DD-PBE0 on HSE06 geometries gives the point defect $\mathrm{Cu_{Ge}}$ in Ge (germanium) (at the measured lattice, charge -2, spin 1/2, about Cs symmetry, nucleus: Ge with 1 Cu at 2.35 Å and 3 Ge at 2.44 to 2.46 Å, with the most spin) (remark: probably depends on the cell's size; sensitive to the k-mesh; the isotropic part lacks core polarization) an isotropic component of the germanium-73 hyperfine tensor of -67.3 MHz and a uniaxial part (A∥ − A$_{iso}$)/2 of the Ge-73 hyperfine tensor of -7.47 MHz.
r2SCAN on HSE06 geometries predicts that the point defect $\mathrm{Y_{Ge}}$ in α-quartz germanium(IV) oxide (No. 152) (charge +1, spin 1, about C1 symmetry, nucleus: Ge with 4 O at 1.73 to 1.78 Å, 1.78 Å from the atom with the most spin) (remark: a lower, rearranged state exists; the ground state is unsure; the isotropic part lacks core polarization) has an isotropic component of the germanium-73 hyperfine tensor of 12.9 MHz and a uniaxial part (A∥ − A$_{iso}$)/2 of the Ge-73 hyperfine tensor of -0.24 MHz.